First-principles data

Task: estimate the rev-vdW-DF2 result for SiH2CH3 on TaSi2(10-12) with Si termination and an F precoverage of 15.7 per nm² (supercell area of 1.53 nm²) (remark: the surface itself rearranges; the layer rearranges into a lower form than its reference; the layer has a lower arrangement that the search missed; the search may have missed a lower arrangement of the layer; may include a further rebuilding of the surface).
Answer: shortest Si_ads–Si_surf distance 2.40 angstrom, C–H bond distance in the adsorbate 1.10 angstrom, C–Si bond distance in the adsorbate 1.87 angstrom and Si–H bond distance in the adsorbate 1.50 angstrom

Task: estimate the rev-vdW-DF2 result for SiH2CH3 adsorbed on Ni/Si-terminated NiSi(111) precovered with 2.6 Si per nm² (1.16 nm² cell).
Answer: shortest Si_ads–Si_surf distance 2.36 angstrom, C–H bond distance in the adsorbate 1.10 angstrom, C–Si bond distance in the adsorbate 1.88 angstrom and Si–H bond distance in the adsorbate 1.50 angstrom

Task: estimate the rev-vdW-DF2 result for SiHCl2 on the Si-terminated (112) surface of tetragonal MoSi2 bearing 9.7 CO species per nm² (supercell area of 1.24 nm²) (remark: the surface itself rearranges; the layer rearranges into a higher form than its reference, and a lower one may exist; an adsorbed state may be short-lived; the layer has a lower arrangement that the search missed; may include a further rebuilding of the surface).
Answer: shortest Si_ads–Si_surf distance 2.39 angstrom, longest Cl-Si bond length in the adsorbate 2.08 angstrom and Si–H bond distance in the adsorbate 1.49 angstrom